DFT results

PBEsol gives the band of the bend of HfH bonded to five C, N and O (mixed with the torsion of OH bonded to Si; one mode per cell) at the reacting site after the step O-Hf(C5H5)(NMe2)2* → O-HfH(C5H5)(NMe2)* + MeN=CH2 (earlier: HfCp(NMe2)3 binds at O-H and loses NMe2 as HNMe2) on low-cristobalite SiO$_{2}$(101) (single-silanol coverage: 4.9 nm⁻²) (supercell cross-section 1.6 nm²) (remark: not checked against measurements; the product may have lower forms; rough, from few k-points) an in-plane infrared intensity I$_{x}$ + I$_{y}$ per cell of 190 km/mol.
LAK on r2SCAN geometries gives an H atom (neighbours Ga at 1.57 Å (which has 3 O), Ga at 2.03 Å (4 O); nearest O at 2.39 and 2.60 Å) at interstitial H (charge -1; as H on metal; nearest metals Ga at 1.6 Å, Ga at 2.0 Å, In at 2.6 Å, Zn at 3.5 Å and Zn at 3.5 Å) in melt-quenched amorphous InGaZnO$_{4}$ (quench rate 270 K/ps) (remark: such values missed their lab check, which had only other elements; a learned potential made the glass; usually not the lowest form at this charge) a ²H quadrupole coupling constant C_Q of 0.080 MHz and an asymmetry parameter η of the electric field gradient tensor of 0.25.
HSE06 on r2SCAN geometries gives a Zn atom (neighbours O at 1.96, 2.00, 2.02 and 2.06 Å; H at 1.80 Å; nearest metal In at 3.01 Å; 1.8 Å from the defect) at interstitial H (charge 0; as H on metal; nearest metals Zn at 1.7 Å, Zn at 1.8 Å, Zn at 2.9 Å, In at 3.1 Å and Zn at 3.2 Å) in amorphous In-Zn oxide (In:Zn = 1:2) (remark: a learned potential made the glass; the isotropic part lacks core polarization; this form is never the stable one in HSE06) an isotropic ⁶⁷Zn hyperfine coupling constant of -40.5 MHz, a smallest-magnitude principal value of the ⁶⁷Zn hyperfine tensor of -32.6 MHz, an intermediate-magnitude principal component of the zinc-67 hyperfine interaction of -36.7 MHz and a ⁶⁷Zn hyperfine principal value (largest in magnitude) of -52.3 MHz.
PBEsol predicts that the band of the rock of SiH3 bonded to Ge (2 modes per cell) at the reacting site before the step SiH3* → SiH* + H2(g) (at two bonded surface atoms (Ge-SiH3 and Ge-H)) on otherwise hydrogen-covered silicon (110) face (supercell cross-section 1.3 nm²) (remark: not checked against measurements; rough, from few k-points) has an in-plane infrared intensity I$_{x}$ + I$_{y}$ per cell of 1.9 km/mol.
r2SCAN+rVV10 gives the reaction Mo(CO)6 → Mo(CO)5* + CO* at a full inhibitor layer of C6H6 (bound by C6H6 → C6H5* + ½ H2; 2.6 per nm²), less one molecule per cell, on clean molybdenum (110) surface (simulation cell cross-section 1.54 nm²) (remark: not checked against measurements) an energy change of reaction from isolated reactants to adsorbed products of -4.75 eV.
PBEsol + Landauer transport predicts that a melt-quenched TaN film of about 15 Å thickness between two fcc Rh(111) crystals (lowest-E of 3 small samples, bottom → top, close-packed rows ∥, leads aligned) (remark: the same calculation in r2SCAN missed its lab check on sharp joins of pure metals; a learned potential made the glass) has a specific resistance (resistance × area) of 7.24 fΩ m², a mean probability of electron backscattering at the interface of 94.1 % and a ballistic Landauer conductance per unit area of 0.1300 ×10¹⁵ S/m².
LDA gives monoclinic P21/c Hf$_{0.5}$Zr$_{0.5}$O$_{2}$ with 3.12% Ge substitution on the cation sublattice and 1.56% uncompensated vacancies on the O sublattice (zero stress, one Zr$_{16}$Hf$_{15}$GeO$_{63}$ special quasirandom structure (SQS)) (remark: not checked against measurements) a smallest of the three pseudocubic lattice parameters of 5.064 angstrom, a length of the middle pseudocubic axis of 5.168 angstrom and a max(a$_{pc}$, b$_{pc}$, c$_{pc}$) of 5.233 angstrom.
optB88-vdW//rev-vdW-DF2 predicts that NH$_{2}$NH* → NHNH* + H* on the N-terminated ε-TaN(10-11) surface (remark: not checked against measurements) has a reaction energy with each species adsorbed separately of -1.63 eV.
DD-RSH-CAM predicts that In on Hf's site in monoclinic HfO2 (P21/c) has a d$_{NN}$(In–O) at q = -1 of 2.09 angstrom, a distance of the In atom from the lattice site, charge -1 of 0.05 angstrom, a d$_{NN}$(In–O) at q = -3 of 2.21 angstrom and a distance of the In atom from the lattice site, charge -3 of 0.13 angstrom.
rev-vdW-DF2 gives the reaction BHOH* → BH* + OH* on Ru(0001) a B–O distance in the transition state, breaking bond of 2.27 angstrom, an absolute value of the transition-state imaginary frequency, frozen slab of 249 1/cm, a net Bader charge of the adsorbate at the transition state of -0.42 e and a zero-point vibrational energy correction to the forward reaction barrier of -0.03 eV.
HSE06 gives substitutional Ti (TiGe) in Ge (global-minimum configuration found for each charge state) a thermodynamic transition level ε(0/-1) relative to the valence band maximum at a hydrostatic volumetric strain of -1.5% of 0.381 eV, a thermodynamic transition level ε(0/-1) relative to the valence band maximum at a hydrostatic volumetric strain of +1.5% of 0.346 eV, an ε(0/-1) − E$_{VBM}$ at -2% (001) biaxial strain, lowest-energy orientation of 0.236 eV, an ε(0/-1) − E$_{VBM}$ at +2% (001) biaxial strain, lowest-energy orientation of 0.116 eV, a defect level E(0/-1) − E$_{v}$ in the most stable orientation, uniaxially stressed along [110] to -1% strain of 0.290 eV and a defect level E(0/-1) − E$_{v}$ in the most stable orientation, uniaxially stressed along [110] to +1% strain of 0.306 eV.
scalar-relativistic r2SCAN gives the Au–Pb pair (neutral atoms, isolated) (unrestricted formalism, lowest electronic state obtained) an expectation value of S² at a separation of 1 Å of 0.75, an expectation value of S² at a separation of 1.1 Å of 0.76, an expectation value of S² at a separation of 1.2 Å of 0.76, an expectation value of S² at a separation of 1.3 Å of 3.76, an expectation value of S² at a separation of 1.4 Å of 3.76 and an expectation value of S² at a separation of 1.5 Å of 3.76.